Computed values

r²SCAN run on YPdZn in Pnma, #62 finished: minimum over directions of the phonon-limited resistivity ρ at room temperature (r2SCAN, with SOC correction if any) = 18.11 μΩ cm
r²SCAN run on ZrNbSi in I4/mmm, #139, spin-orbit: if heavy finished: minimum over directions of the phonon-limited resistivity ρ at room temperature (r2SCAN, with SOC correction if any) = 14.78 μΩ cm, ratio of worst-direction to best-direction resistivity in r2SCAN, after any SOC correction = 1.84, phonon contribution to the electrical resistivity at 77 K (Ziman formula) = 2.03 μΩ cm, temperature coefficient of the phonon-limited resistivity at room temperature (r2SCAN, with any spin-orbit correction) = 0.385 % per K, Drude relaxation time at room temperature (r2SCAN, with any spin-orbit correction) = 13.9 fs, r²SCAN intraband plasma frequency with spin-orbit coupling correction, if any = 4.50 eV
r²SCAN run on V3B4 in Immm, #71 finished: minimum over directions of the phonon-limited resistivity ρ at room temperature (r2SCAN, with SOC correction if any) = 8.72 μΩ cm
r²SCAN run on LaY2Ge4 in Immm finished: minimum over directions of the phonon-limited resistivity ρ at room temperature (r2SCAN, with SOC correction if any) = 34.86 μΩ cm
r²SCAN run on TiP-type ZrAs in P63/mmc, #194 finished: minimum over directions of the phonon-limited resistivity ρ at room temperature (r2SCAN, with SOC correction if any) = 31.87 μΩ cm
r²SCAN run on Y2Si in Cmcm, #63 finished: minimum over directions of the phonon-limited resistivity ρ at room temperature (r2SCAN, with SOC correction if any) = 46.53 μΩ cm
r²SCAN run on YRh3P in I4mm, #107 finished: minimum over directions of the phonon-limited resistivity ρ at room temperature (r2SCAN, with SOC correction if any) = 26.20 μΩ cm
r²SCAN run on ScMoB4 in Pmma, #51, spin-orbit: if heavy finished: minimum over directions of the phonon-limited resistivity ρ at room temperature (r2SCAN, with SOC correction if any) = 17.45 μΩ cm, ratio of worst-direction to best-direction resistivity in r2SCAN, after any SOC correction = 1.48, electrical resistivity due to phonon scattering at 77 K in the Ziman approximation, using r2SCAN with any correction for spin-orbit interaction = 2.06 μΩ cm, temperature coefficient of the phonon-limited resistivity at room temperature (r2SCAN, with any spin-orbit correction) = 0.448 % per K, Drude relaxation time at room temperature (r2SCAN, with any spin-orbit correction) = 10.6 fs, r²SCAN intraband plasma frequency with spin-orbit coupling correction, if any = 4.83 eV
r²SCAN run on C15 LaRh2 finished: minimum over directions of the phonon-limited resistivity ρ at room temperature (r2SCAN, with SOC correction if any) = 27.37 μΩ cm
r²SCAN run on Li5MgIn2 in R-3m, spin-orbit: if heavy finished: minimum over directions of the phonon-limited resistivity ρ at room temperature (r2SCAN, with SOC correction if any) = 10.55 μΩ cm, ratio of worst-direction to best-direction resistivity in r2SCAN, after any SOC correction = 1.15, electrical resistivity due to phonon scattering at 77 K in the Ziman approximation, using r2SCAN with any correction for spin-orbit interaction = 1.75 μΩ cm, temperature coefficient of the phonon-limited resistivity at room temperature (r2SCAN, with any spin-orbit correction) = 0.375 % per K, Drude scattering time τ at room temperature = 10.5 fs, unscreened plasma frequency ω_p from the r²SCAN functional = 6.49 eV
r²SCAN run on LaNi2In2 in C2/m, #12 finished: minimum over directions of the phonon-limited resistivity ρ at room temperature (r2SCAN, with SOC correction if any) = 20.59 μΩ cm
r²SCAN run on antiperovskite La3InN in Pm-3m finished: minimum over directions of the phonon-limited resistivity ρ at room temperature (r2SCAN, with SOC correction if any) = 39.66 μΩ cm